Calculated properties

cubic Ti$_8$ON$_7$ (#225)
functional: r2SCAN+DMFT at 600 K with no U on the anions, paramagnetic, from the conductivity under 0.5 eV
ħω_p (DMFT, σ(ω) integrated from 0 to 0.5 eV): 5.29 eV

orthorhombic Mn$_3$Fe$_2$SiC (#63)
functional: r2SCAN+DMFT at 600 K with a fixed double counting, paramagnetic, from the conductivity under 0.5 eV
ħω_p (DMFT, σ(ω) integrated from 0 to 0.5 eV): 3.71 eV